Computed values

Mo3P [I-42m] was studied in GGA-PBE, where its density of states within about 0.4 eV of the Fermi level equals 0.686 states/eV per atom.

Within GGA-PBE, NbVO4 [I41md] (-4.5% uniaxial strain along [001], other dimensions held) is found to have a density of states within about 0.4 eV of the Fermi level of 0.392 states/eV per atom, a spin polarisation near the Fermi level of 45.26 % and a largest spin moment on one atom of 1.409 μB.

Within GGA-PBEsol, Hf3Nb2Cr3N8 [Pm, no. 6] (under biaxial strain of +1.5% in the (100) plane) is found to have a density of states within about 0.4 eV of the Fermi level of 0.345 states/eV per atom, a spin polarisation near the Fermi level of -6.95 %, a largest spin moment on one atom of 2.002 μB, an energy relative to the unstrained cell of 7.802 meV/atom and a mean in-plane stress, positive in tension of 7.926 GPa.

Ag3Cu3Sn2 [Amm2, no. 38] (+1% axial strain along [010] at fixed cross-section) was studied in GGA-PBE, where its density of states within about 0.4 eV of the Fermi level equals 0.267 states/eV per atom, its energy relative to the unstrained cell equals 0.478 meV/atom and its uniaxial stress, positive in tension equals 1.054 GPa.